DFT results

## clean nickel (111) surface, ordered monolayer of the phosphonic acid C12H11O3P (R-PO(OH)2 → RPO3H* + ½ H2, R = biphenyl-4-yl), molecules packed at 3.85 per nm², 2 to a cell
BEEF-vdW on rev-vdW-DF2 geometries results
remark: not checked against measurements; uncertain by about 0.2 μB
change in slab spin moment due to the molecular overlayer (ferromagnetic state): 0.2 μB per molecule